formula & space group & method & remark & E_mix (ref. BiTaO4 and BiNbO4, both Pmn21) [meV/atom] \\
\hline
Bi2TaNbO8 & No. 6 & PBE & doubtful: it includes the strain energy of another functional's geometry & -0.729 \\